Computed values

crystal & space group & case & functional & result \\
\hline
GaAlTeO$_{6}$ & No. 102 & calculated at 300 K & r²SCAN & phonon thermal conductivity along the a axis 23 W/(m·K); κ$_{L}$ along b 23 W/(m·K); c-axis phonon thermal conductivity k$_{ph}$ 25 W/(m·K) \\
chalcopyrite CdGeP$_{2}$ & - & calculated at 600 K & r²SCAN & κ$_{lat}$ 6.1 W/(m·K); lattice thermal conductivity without isotope scattering 6.2 W/(m·K); lattice thermal conductivity at a grain size of 100 nm 2.8 W/(m·K); phonon thermal diffusivity D$_{ph}$ 3.4 mm²/s; heat capacity at constant volume (C$_{v}$) 1.79 MJ/(m³ K); heat-capacity-weighted phonon–phonon linewidth in per cent of frequency 1.6 \\
CdSnAsP & No. 9 & calculated at 300 K & r2SCAN+rVV10 & phonon thermal conductivity along the a axis 10 W/(m·K); κ$_{L}$ along b 9.9 W/(m·K); c-axis phonon thermal conductivity k$_{ph}$ 11 W/(m·K) \\
BaIn$_{2}$Te$_{4}$ & No. 125 & calculated at 600 K & r2SCAN+rVV10 & κ$_{lat}$ 0.80 W/(m·K); lattice thermal conductivity without isotope scattering 0.80 W/(m·K); lattice thermal conductivity at a grain size of 100 nm 0.63 W/(m·K); phonon thermal diffusivity D$_{ph}$ 0.72 mm²/s; heat capacity at constant volume (C$_{v}$) 1.10 MJ/(m³ K); heat-capacity-weighted phonon–phonon linewidth in per cent of frequency 4.0 \\